Task: estimate the HSE06 + SOC result for Ge/Si0.625Ge0.375 on Si0.75Ge0.25(001).
Answer: electron barrier from the first layer into the second -0.267 eV, hole barrier from the first layer into the second 0.659 eV, calculated first layer's gap 0.583 eV and calculated second layer's gap 0.976 eV

Task: estimate the HSE06 + SOC result for Zn0.3125Hg0.6875Te/MgSe, pseudomorphic on Zn0.86Cd0.14Te(001).
Answer: electron barrier from the first layer into the second 1.18 eV, hole barrier from the first layer into the second 1.89 eV, calculated first layer's gap 0.244 eV and calculated second layer's gap 3.32 eV

Task: estimate the HSE06 + SOC result for Ge0.8125Si0.1875/Ge0.15625Si0.84375, pseudomorphic on Si(001).
Answer: electron barrier from the first layer into the second -0.255 eV, hole barrier from the first layer into the second 0.686 eV, calculated first layer's gap 0.571 eV and calculated second layer's gap 1.00 eV

Task: estimate the HSE06 + SOC result for In0.5Al0.0625Ga0.4375As/Al0.625Ga0.375As0.3125Sb0.6875, pseudomorphic on InP(001).
Answer: electron barrier from the first layer into the second 0.912 eV, hole barrier from the first layer into the second -0.375 eV, calculated first layer's gap 0.742 eV and calculated second layer's gap 1.28 eV

Q: What does HSE06 + SOC give for In0.125Ga0.875As0.6875P0.3125/Al0.25Ga0.75As0.625P0.375, pseudomorphic on GaAs(001)?
A: The electron barrier from the first layer into the second is 0.267 eV, the hole barrier from the first layer into the second is 0.141 eV, the calculated first layer's gap is 1.44 eV and the calculated second layer's gap is 1.85 eV.

Q: What does HSE06 + SOC give for Ga0.625In0.375As/In0.5Al0.5As0.0625P0.9375, pseudomorphic on In0.5Al0.5As0.0625P0.9375(001)?
A: The electron barrier from the first layer into the second is 0.514 eV, the hole barrier from the first layer into the second is 0.846 eV, the calculated first layer's gap is 0.804 eV and the calculated second layer's gap is 2.16 eV.

Q: What does HSE06 + SOC give for Ge/GaAs0.75Sb0.25 on Ge(110) (remark: this method failed a lab check: barrier for electrons)?
A: The electron barrier from the first layer into the second is 0.0502 eV.

Q: What does HSE06 + SOC give for Al0.5In0.5As/AlSb0.375As0.625, pseudomorphic on InP(001)?
A: The electron barrier from the first layer into the second is 0.306 eV, the hole barrier from the first layer into the second is -0.212 eV, the calculated first layer's gap is 1.43 eV and the calculated second layer's gap is 1.52 eV.

Q: What does HSE06 + SOC give for Al0.1875Ga0.8125N/AlN on Al0.1875Ga0.8125N(0001)?
A: The electron barrier from the first layer into the second is 1.14 eV, the calculated first layer's gap is 3.60 eV and the calculated second layer's gap is 5.18 eV.

Task: estimate the HSE06 + SOC result for GaAs0.8125P0.1875/In0.125Ga0.875As on GaAs(001).
Answer: electron barrier from the first layer into the second -0.249 eV, hole barrier from the first layer into the second -0.121 eV, calculated first layer's gap 1.46 eV and calculated second layer's gap 1.09 eV

Task: estimate the HSE06 + SOC result for InP0.75As0.25/Al0.6875In0.3125As, pseudomorphic on InP(001).
Answer: electron barrier from the first layer into the second 0.604 eV, hole barrier from the first layer into the second 0.0112 eV, calculated first layer's gap 1.09 eV and calculated second layer's gap 1.71 eV

Q: What does HSE06 + SOC give for In0.0625Ga0.9375As/AlP on GaAs0.1875P0.8125(001)?
A: The electron barrier from the first layer into the second is -0.403 eV, the hole barrier from the first layer into the second is 1.32 eV, the calculated first layer's gap is 1.31 eV and the calculated second layer's gap is 2.23 eV.

Q: What does HSE06 + SOC give for Al0.9375In0.0625As/GaSb0.9375As0.0625, pseudomorphic on InP(110)?
A: The electron barrier from the first layer into the second is -0.0859 eV, the hole barrier from the first layer into the second is -1.28 eV, the calculated first layer's gap is 1.80 eV and the calculated second layer's gap is 0.428 eV.

Q: What does HSE06 + SOC give for CdTe0.875Se0.125/Cd0.3125Mg0.6875Se0.5Te0.5, pseudomorphic on MgTe(110)?
A: The electron barrier from the first layer into the second is 0.251 eV, the hole barrier from the first layer into the second is 0.451 eV, the calculated first layer's gap is 1.17 eV and the calculated second layer's gap is 1.87 eV.

Task: estimate the HSE06 + SOC result for Ga0.875In0.125As/Al0.5In0.5P, pseudomorphic on GaAs(001).
Answer: electron barrier from the first layer into the second 0.295 eV, hole barrier from the first layer into the second 0.815 eV, calculated first layer's gap 1.09 eV and calculated second layer's gap 2.20 eV

Q: What does HSE06 + SOC give for In0.25Al0.75As0.625Sb0.375/InP, pseudomorphic on InP(001)?
A: The electron barrier from the first layer into the second is -0.686 eV, the hole barrier from the first layer into the second is 0.574 eV, the calculated first layer's gap is 1.50 eV and the calculated second layer's gap is 1.38 eV.

Q: What does HSE06 + SOC give for Ga0.25In0.75As/In0.125Al0.875As0.5Sb0.5, pseudomorphic on In0.75Al0.25As(001)?
A: The electron barrier from the first layer into the second is 1.15 eV, the hole barrier from the first layer into the second is -0.00347 eV, the calculated first layer's gap is 0.415 eV and the calculated second layer's gap is 1.56 eV.

Q: What does HSE06 + SOC give for Ga0.4375In0.5625As/In0.6875Al0.1875Ga0.125As, pseudomorphic on In0.625Al0.375As(001)?
A: The electron barrier from the first layer into the second is 0.135 eV, the hole barrier from the first layer into the second is 0.106 eV, the calculated first layer's gap is 0.540 eV and the calculated second layer's gap is 0.781 eV.

Task: estimate the HSE06 + SOC result for Ge0.9375Sn0.0625/Si0.375Ge0.625 on Si0.5Ge0.5(001).
Answer: electron barrier from the first layer into the second -0.0640 eV, hole barrier from the first layer into the second 0.521 eV, calculated first layer's gap 0.479 eV and calculated second layer's gap 0.936 eV

Task: estimate the HSE06 + SOC result for Ga0.5625In0.4375As/Al0.75In0.25P, pseudomorphic on In0.25Ga0.75As(001).
Answer: electron barrier from the first layer into the second 0.339 eV, hole barrier from the first layer into the second 0.755 eV, calculated first layer's gap 0.747 eV and calculated second layer's gap 1.84 eV

Q: What does HSE06 + SOC give for In0.25Ga0.75As0.4375P0.5625/Al0.75In0.25P, pseudomorphic on GaAs(001)?
A: The electron barrier from the first layer into the second is -0.133 eV, the hole barrier from the first layer into the second is 0.583 eV, the calculated first layer's gap is 1.60 eV and the calculated second layer's gap is 2.05 eV.

Q: What does HSE06 + SOC give for InAs/InP on In0.81Al0.19As(001)?
A: The electron barrier from the first layer into the second is 0.478 eV, the hole barrier from the first layer into the second is 0.370 eV, the calculated first layer's gap is 0.313 eV and the calculated second layer's gap is 1.16 eV.
When the interface of InP with InAs is measured, the conduction band offset is 0.5 eV (InP's edge is the higher).

Q: What does HSE06 + SOC give for Al0.1875Ga0.8125N/Al0.8125Ga0.1875N on Al0.1875Ga0.8125N(0001)?
A: The electron barrier from the first layer into the second is 0.815 eV, the calculated first layer's gap is 3.60 eV and the calculated second layer's gap is 4.77 eV.

Task: estimate the HSE06 + SOC result for Al0.5Ga0.5N/AlN on AlN(0001).
Answer: electron barrier from the first layer into the second 0.818 eV, calculated first layer's gap 4.37 eV and calculated second layer's gap 5.64 eV